First-principles data

We ran r2SCAN+rVV10 on the reaction RuCpEt(CO)2 → Ru(C5H5)Et(CO)* + CO (RuCpEt(CO)2 = dicarbonyl(cyclopentadienyl)(ethyl)ruthenium) on amorphous SiO₂ with 4.1 OH per 100 Å² of surface (A = 1.45 nm² per cell) (remark: one patch of a glass that a learned potential made; the slab has a lower form) and found that its Bader charge of the reacting O atom at the transition state is -1.45 e, its Bader charge of the reacting Ru atom at the transition state is 0.82 e and its Bader charge of the reacting C atom at the transition state is 1.05 e.

When a surface O atom (bonded to 3 Mg, and to Mg of the adsorbate; 0.1 Å above the adsorbate-free surface's top heavy atom; one of 2 alike) beside the adsorbed product of the step O-H* + O-Mg(C5H5)* → (O)2Mg* + CpH (earlier: MgCp2 binds at O-H and loses Cp as CpH) on (111) facet of MgO, hydroxylated to 13.1 bridging OH per nm² (coverage 1.09 × 10¹⁴ cm⁻²) is calculated with HSE06 ΔSCF on r2SCAN+rVV10 geometries (remark: its lab check passed, but had no case like this; the product may have lower forms), the core-level O 1s binding energy (from the vacuum level of the adsorbate-free surface, calibrated to one measured line) is 531.55 eV and the core-level O 1s binding-energy shift (relative to the substrate's own line) is -0.53 eV.

We ran PBEsol on an interstitial Cr atom (Crᵢ) in ferroelectric orthorhombic HfO₂ (lowest-energy state along the hop path) (remark: the supercell may bias an open shell's anisotropy; not checked against measurements) and found that its lowest principal value of the elastic dipole (positive if it expands the crystal) (charge +3, Fermi level at the valence band top) is 14.1 eV, its middle principal value of the elastic dipole (positive if it expands the crystal) (charge +3, Fermi level at the valence band top) is 18.0 eV and its highest principal value of the elastic dipole (positive if it expands the crystal) (charge +3, Fermi level at the valence band top) is 37.6 eV.

When the reaction Si-H* + GeH4 → Si-GeH3* + H2 on Si(110) covered by a monolayer of hydrogen (one atom bound to each uppermost Si) (A = 1.25 nm² per cell) is calculated with ωB97M-V//r2SCAN+rVV10 (remark: not checked against measurements), the reaction energy (from the separated reactants to the separated products, with the product in its lowest form found) is -0.17 eV.

When the Mn + Hg system (two neutral atoms in free space) (lowest electronic state found, unrestricted calculation) is calculated with scalar-relativistic Hartree-Fock (remark: unlike r2SCAN's), the net number of unpaired spins (1.2 Å apart) is 5, the net number of unpaired spins (1.4 Å apart) is 7, the net number of unpaired spins (1.6 Å apart) is 7, the net number of unpaired spins (1.8 Å apart) is 7, the net number of unpaired spins (2 Å apart) is 7 and the net number of unpaired spins (2.2 Å apart) is 7.

When NbBr₅(g) + 13/8 Si₂H₆(g) → NbSi₂(s) + 5/4 SiBr₄(g) + 39/8 H₂(g) is calculated with r2SCAN+rVV10//rev-vdW-DF2 (remark: this method missed its lab check, putting depositions too far uphill), the electronic reaction energy is -2.26 eV, the reaction free energy with each gas at 1 bar (200 °C) is -3.97 eV, the reaction free energy with each gas at 1 bar (300 °C) is -4.29 eV and the reaction free energy with each gas at 1 bar (400 °C) is -4.61 eV.

When the etch step (*N)SiF3 + H2O(g) → *NH + SiF3(OH)(g) (H2O breaking the last Si-N back bond; once the site has reacted with 2 HF) on (0001)-oriented β-Si₃N₄ covered by OH and NH species at respective areal densities of 6.0 and 6.0 per nm² (simulation cell of 1.50 nm²) is calculated with HSE06-D3(BJ)//r2SCAN+rVV10 (remark: not checked against measurements; the surface is metastable, as it has a lower form), the adsorption energy before reaction (negative if bound) is -0.56 eV, the reaction energy (from the separated reactants to the separated products) is -0.33 eV, the reaction energy (from the separated reactants to the adsorbed products, before desorption) is -1.10 eV and the desorption energy of the gaseous product is 0.77 eV.

We ran HISS on interstitial O₂ in a-Ga₂O₃ (EF at the CBM, relative to O₂ gas) (remark: a learned potential made the glass; not checked against measurements, and a related check on crystals missed; without dispersion) and found that its standard deviation over sites beside voids of the formation energy (charge 0) is 0.51 eV, its standard deviation over sites beside voids of the formation energy (charge -1) is 0.56 eV and its standard deviation over sites beside voids of the formation energy (charge -2) is 0.36 eV.

When interstitial Li in h-BN (P63/mmc) is calculated with r2SCAN+rVV10 (remark: a lower state may be missing), the unpaired electrons (charge +1) is 0.0 and the unpaired electrons (charge 0) is 1.

When an O atom (bonded to 3 In and 1 Zn; 3.40 Å from the defect) at interstitial H (charge +1; as a hydroxyl; nearest metals In at 2.6 Å, In at 2.7 Å, In at 2.8 Å, Ga at 2.8 Å and In at 2.9 Å) in amorphous mixed oxide of indium, gallium and zinc in the atomic proportions 3:1:2 is calculated with LAK on r2SCAN geometries (remark: such values missed their lab check; a learned potential made the glass), the quadrupole coupling C_Q of ¹⁷O is 1.84 MHz.

When a perovskite SrTiO₃ supercell of 8 formula units with 1 Ti replaced by Ga and another 1 by Nb (most stable configuration found, fully relaxed, P1 symmetry, pseudocubic a ≤ b ≤ c, clamped single-domain values at 0 K) is calculated with r2SCAN+rVV10 with PBEsol's Born charges and ε∞ (remark: this method missed its lab check; a very soft mode makes the permittivity uncertain along one axis; functionals disagree over twofold along one direction; the cell is polar, so this may be a frozen ferroelectric's response; omits the quantum motion that keeps real SrTiO3 non-polar), the lowest principal static permittivity is 109, the middle principal static permittivity is 128 and the highest principal static permittivity is 1020.

We ran r2SCAN on fluorine trapped by the titanium vacancy in TiAlN₂ (I4₁/amd) (F next to 2 Ti and 5 N and 1 Al, one Al atom moved from its own site to a site of Ti) and found that its Bader charge of F is -0.73 e and its Bader volume of F is 8.8 Å³.